GGA-PBEsol gives MgPtBe$_2$ (Cmcm) a magnetic moment of 0.0 μB per atom.
r²SCAN gives Ge$_3$O$_3$N$_2$ (Pbam) a magnetic moment of 0.0 μB per atom.
HSE06+D3 gives Mo2SeS3 (P3m1) a magnetic moment of 0.0 μB per atom.
r²SCAN predicts that TaCoCuAl (F$\bar{4}$3m) has a magnetic moment of 0.0 μB per atom.
r²SCAN+rVV10 predicts that AgCd$_2$GaSe$_2$S$_2$ (Cm) has a magnetic moment of 0.0 μB per atom.
r²SCAN predicts that MgAlGe (P4/nmm) has a magnetic moment of 0.0 μB per atom.
r²SCAN predicts that CuAu$_2$NbTeSe$_3$ (Cm) has a magnetic moment of 0.0 μB per atom.
r²SCAN+rVV10 gives HfTi$_2$O$_6$ (I4$_1$/amd) a magnetic moment of 0.0 μB per atom.